low-cristobalite SiO2(101) (single-silanol coverage: 4.9 nm⁻²), band of the antisymmetric C-H stretch of CH3 bonded to O (6 modes per cell) at the reacting site after the step Hf-O-H* + Ti(OMe)4 → Hf-O-Ti(OMe)3* + MeOH (earlier: HfCl4 binds at O-H and loses Cl as HCl, then H2O replaces the grafted group's Cl with OH, releasing HCl (three times)), slab model with a cell area of 1.6 nm² by GGA-PBEsol (remark: not checked against measurements; the product may have lower forms) -> infrared band strength per cell for out-of-plane polarisation 18 km/mol
O-precovered Ru(0001) (0.25 ML, hcp sites, 2×2), Br atom (in Br3Ti; bonded to Ti, and to 3 Ru of the surface) of reacted TiBr4 (split into Br3Ti (on O and Ru) and Br (on Ru)), 0.99 nm⁻² coverage by r2SCAN ΔSCF on r2SCAN+rVV10 geometries (remark: not checked against measurements; other products may be lower) -> Br 3d5/2 binding energy shift relative to Br bonded to Ti in gas-phase TiBr4 (work function of the adsorbate-free surface added) -1.43 eV, Br 3d5/2 BE shift, initial-state part (adsorbate-free surface WF added, reference: Br bonded to Ti in gas-phase TiBr4) 1.18 eV, electronic relaxation part of the work-function-corrected bromine 3d5/2 XPS shift vs. Br attached to Ti in TiBr4 vapour (Φ of the adsorbate-free surface added) -2.61 eV
bixbyite In2O3 (Ia-3), Ba on In's site, S6-symmetric In site, charge -1 by r²SCAN -> off-centre shift of barium relative to the lattice site 0.42 angstrom
molybdenum (Im-3m), pair of substitutional magnesium (replacing molybdenum) and interstitial carbon atoms, 108-site cell, d_pair = 1.97 Å, 4 host neighbors in common, CN(C–Mo) = 5 by r²SCAN -> relaxation volume change ΔV_rel on pairing -2.2 Å³, max. displacement of a matrix atom 0.37 angstrom, Bader charge on Mg 1.51 e, d_min(Mg-Mo) 2.64 angstrom, off-centre shift of magnesium relative to its lattice site 0.38 angstrom, Bader charge on C -1.58 e
non-crystalline In–Ga–Zn oxide with [In]:[Ga]:[Zn] = 3:2:1, Zn atom (bonded to 4 O; 3.71 Å from the defect) at an O vacancy with one H 2.8 Å away (charge -1; as H on metal; the missing O was bonded to 4 In; the metals nearest to the vacant site are In at 1.7 Å, In at 2.0 Å, In at 2.2 Å, In at 2.4 Å and Ga at 3.4 Å) by HSE06 on r2SCAN geometries (remark: such values missed their lab check; a learned potential made the glass; it may ionize in a larger cell; metals trap two of the electrons, and in HSE06 such forms are almost never as stable as charge +1; the sign means little, as η is near 1) -> zinc-67 quadrupolar coupling C_Q -22.8 MHz
silicon (001) (clean, 2x1 reconstruction), band of the Si-H stretch of SiH bonded to three Si (one mode per cell) at the reacting site after the step SiH3Cl(g) → SiH2Cl* + H* (at the two atoms of one dimer (bare Si and bare Si)), slab model with a cell area of 2.4 nm² by r2SCAN+rVV10 (remark: not checked against measurements; the product may have lower forms) -> infrared band strength per cell for out-of-plane polarisation 9.3 km/mol
Ge(100)-(2×1), with one OH and one H on each dimer, and every OH on the same side of the row, C atom (in C5H2F6O2; bonded to H and 2 C) of reacted hexafluoroacetylacetone (enol) (turned into C5H3F6O3 (with OH from the slab, on Ge)), coverage 0.78 per nm² by HSE06 ΔSCF on r2SCAN+rVV10 geometries (remark: its lab check passed, but had no case like this; other products may be lower) -> C 1s core ionization energy (relative to the vacuum level of the surface with no adsorbate, calibrated using one experimental peak) 289.58 eV
beta-gallia, Be-Mg pair (Be(Ga)–Mg(Ga)), charge -1, spin 1/2, on the Ga site with 4 O at a mean 1.84 Å and the Ga site with 6 O at a mean 2.00 Å, about C1 symmetry, nucleus: Ga with 4 O at 1.83 to 1.86 Å, 3.36 Å from the atom with the most spin by r2SCAN on HSE06 geometries (remark: the isotropic part lacks core polarization; in a test radical the isotropic part was over 25% off the all-electron value) -> A_iso(⁶⁹Ga) -14.9 MHz, axial hyperfine coupling constant b of ⁶⁹Ga (with A∥ = a + 2b) 0.56 MHz
Al2O3/4H-SiC(0001) stack, C atom (bonded to 1 H at 1.11 Å and 3 Si at 1.93 to 1.94 Å; bonded to the added H; 3.9 Å into the 4H-SiC from the interface at the Si face (0001) of 4H-SiC) at interstitial H (charge +1; 4.6 Å into the 4H-SiC from the interface at the Si face (0001) of 4H-SiC) in a stack by HSE06 ΔSCF (remark: atoms' shifts narrowly missed their lab check; one small model of the interface) -> ΔBE (C 1s, same atom, with defect minus without) 1.49 eV
bare Ir(111) surface, C atom (in C7H9; bonded to H and 2 C, and to Ir of the surface; C-C 1.49 to 1.50 Å, C-surface Ir 2.12 Å) of the adsorbed product of the step Ru(EtCp)2 → Ru(EtCp)* + EtCp*, 0.98 nm⁻² coverage by RPBE ΔSCF on r2SCAN+rVV10 geometries (remark: not checked against measurements; the product may have lower forms) -> core-level C 1s binding-energy shift (relative to C bonded to H, 2 C and Ru in gaseous Ru(EtCp)2, the lower in binding energy of 2 such, after adding the adsorbate-free surface's work function) -0.42 eV
a-Al2O3/a-InGaZn4O7 stack, added N atom (bonded to 1 H at 1.00 Å, 1 Ga at 1.88 Å, 1 Al at 1.90 Å and 1 Zn at 1.95 Å; 0.4 Å into the amorphous Al2O3 from the interface) at an O vacancy with added NH (charge 0; at the interface) in a stack by HSE06 ΔSCF (remark: atoms' shifts narrowly missed their lab check; one small model of the interface; includes a wider rearrangement of the stack; atoms move off their sites) -> core-level N 1s binding energy (on a scale that puts the mean O 1s line of the amorphous Al2O3 at 531 eV, calibrated to one measured line of each element) 397.51 eV
vapor-phase ligand metathesis of MoCl5 with In(CH3)3 giving Mo(CH3)Cl4 and In(CH3)2Cl by r2SCAN-D4//ωB97X-D3(BJ) (remark: not checked against measurements) -> enthalpy of reaction at 298 K -77.8 kJ/mol